Q: What does r2SCAN give for the neutral Sn self-interstitial (Sn_i) in monoclinic Sn2TaZrS8 [P2/m, No. 10] (supercell of 24 atoms)?
A: The density of electronic states g(E) within roughly 0.4 eV on either side of the Fermi level is 0.260 states/eV per atom.

Task: estimate the r2SCAN result for a neutral vacant Si site (Va_Si) in C14 Ni3Nb2Si (supercell of 36 atoms) (remark: doubtful: the average over energy may be far from the value at the Fermi level itself, and can even change the other way).
Answer: density of electronic states g(E) within roughly 0.4 eV on either side of the Fermi level 1.169 states/eV per atom

Q: What does HSE06 give for orthorhombic Ti2Si3 [Fmmm, No. 69]?
A: The density of electronic states g(E) within roughly 0.4 eV on either side of the Fermi level is 0.241 states/eV per atom.

Task: estimate the SOGGA result for a neutral Te vacancy (site 2 of 3) in Pt5S4Se3Te3 [P3m1] (45-atom cell) (remark: doubtful: the average over energy may be far from the value at the Fermi level itself, and can even change the other way).
Answer: density of electronic states g(E) within roughly 0.4 eV on either side of the Fermi level 0.328 states/eV per atom

Q: What does WC give for a substitutional Au impurity at the Ag site (Au_Ag) in monoclinic AgMo7 [C2/m, No. 12] (site fraction 1/4)?
A: The density of electronic states g(E) within roughly 0.4 eV on either side of the Fermi level is 0.741 states/eV per atom.

Task: estimate the r²SCAN-L result for cubic GaFeMnCr [F-43m, No. 216].
Answer: density of electronic states g(E) within roughly 0.4 eV on either side of the Fermi level 0.862 states/eV per atom

Q: What does r2SCAN give for orthorhombic Co3Re2CuSi3 [Amm2, No. 38]?
A: The density of electronic states g(E) within roughly 0.4 eV on either side of the Fermi level is 0.873 states/eV per atom.

Q: What does LDA give for a neutral vacant Ca site (Va_Ca) in cubic BiCa2O4 [Fd-3m, No. 227] (supercell of 56 atoms)?
A: The density of electronic states g(E) within roughly 0.4 eV on either side of the Fermi level is 0.291 states/eV per atom.

Q: What does r²SCAN+rVV10 give for orthorhombic Al3Cu2CoZrLi2 [Amm2, No. 38]?
A: The density of electronic states g(E) within roughly 0.4 eV on either side of the Fermi level is 0.511 states/eV per atom.

Q: What does r²SCAN+rVV10 give for a neutral Hf-on-Zr antisite (Hf_Zr) in tetragonal Au2ZrHf [P4mm, No. 99] (supercell of 32 atoms)?
A: The density of electronic states g(E) within roughly 0.4 eV on either side of the Fermi level is 0.478 states/eV per atom.

Q: What does HSE12 give for a neutral Au vacancy (site 1 of 3) in Ba2Au4In3Sb [P-4m2] (30-atom cell)?
A: The density of electronic states g(E) within roughly 0.4 eV on either side of the Fermi level is 0.387 states/eV per atom.

Experimentally, Ni3Co (Fm-3m) has an ordered moment of 1.9 μB (for Co, neutron diffraction).
Q: What does PBEsol+SOC give for monoclinic Ni3Co [C2/m, No. 12]?
A: The density of electronic states g(E) within roughly 0.4 eV on either side of the Fermi level is 1.315 states/eV per atom, the largest atomic spin magnetic moment is 1.650 μ_B and the largest single-atom μ_orb (magnitude) is 0.066 μ_B.

Q: What does PBEsol give for a neutral vacant Mg site (Va_Mg) in tetragonal InAgMg2Ba [I4mm, No. 107] (supercell of 45 atoms)?
A: The density of electronic states g(E) within roughly 0.4 eV on either side of the Fermi level is 0.681 states/eV per atom.

Task: estimate the PBEsol result for a neutral H interstitial defect (H_i) in tetragonal Zn2Ru2YC [P4/mmm, No. 123] (supercell of 24 atoms).
Answer: density of electronic states g(E) within roughly 0.4 eV on either side of the Fermi level 0.440 states/eV per atom

Task: estimate the optB86b-vdW result for Sn substituting for Si (site 2 of 3) in Y2RuIr3Si4 [P-4m2] (1 in 16).
Answer: density of electronic states g(E) within roughly 0.4 eV on either side of the Fermi level 0.501 states/eV per atom

Q: What does LDA give for a substitutional Ge impurity at the Sn site (Ge_Sn) (site 2 of 2) in triclinic Sn3Ti2Se10 [P-1, No. 2] (site fraction 1/6)?
A: The density of electronic states g(E) within roughly 0.4 eV on either side of the Fermi level is 0.441 states/eV per atom.

Q: What does r²SCAN+D3(BJ) give for a substitutional Pd impurity at the Al site (Pd_Al) (site 2 of 2) in D022 tantalum trialuminide (site fraction 1/27)?
A: The density of electronic states g(E) within roughly 0.4 eV on either side of the Fermi level is 0.255 states/eV per atom.

Q: What does OFR2 give for a neutral vacant La site (Va_La) (next to 1 Ge and 5 Se) in tetragonal La5GeSe4 [I4/m, No. 87] (supercell of 30 atoms)?
A: The density of electronic states g(E) within roughly 0.4 eV on either side of the Fermi level is 0.430 states/eV per atom.

Q: What does r2SCAN give for a substitutional Ga impurity at the Al site (Ga_Al) in tetragonal Al2Co3Nb [P4/mmm, No. 123] (site fraction 1/8)?
A: The density of electronic states g(E) within roughly 0.4 eV on either side of the Fermi level is 0.523 states/eV per atom.

Q: What does HISS give for trigonal PrLi3Sb2 [P-3m1, No. 164]?
A: The density of electronic states g(E) within roughly 0.4 eV on either side of the Fermi level is 0.020 states/eV per atom and the largest atomic spin magnetic moment is 2.013 μ_B.

Q: What does r2SCAN give for a substitutional Mo impurity at the Nb site (Mo_Nb) in tetragonal NbTiCN [I4_1md, No. 109] (site fraction 1/8)?
A: The density of electronic states g(E) within roughly 0.4 eV on either side of the Fermi level is 0.354 states/eV per atom.

Q: What does r2SCAN give for a substitutional Lu impurity at the Sc site (Lu_Sc) (site 1 of 3) in tetragonal Au4RuSc5 [P4/mmm, No. 123] (x_Lu = 10%)?
A: The density of electronic states g(E) within roughly 0.4 eV on either side of the Fermi level is 0.616 states/eV per atom.

Task: estimate the HSE06 result for tetragonal AlAg2Pd2 [I4/mmm, No. 139].
Answer: density of electronic states g(E) within roughly 0.4 eV on either side of the Fermi level 0.225 states/eV per atom

Task: estimate the r2SCAN result for a substitutional Sr impurity at the Ba site (Sr_Ba) in cubic RuBa2LiO6 [Fm-3m, No. 225] (site fraction 1/8).
Answer: density of electronic states g(E) within roughly 0.4 eV on either side of the Fermi level 0.375 states/eV per atom, spin polarization P close to the Fermi level 73.06 %, M_tot per cell 3.963 μ_B and largest atomic spin magnetic moment 0.606 μ_B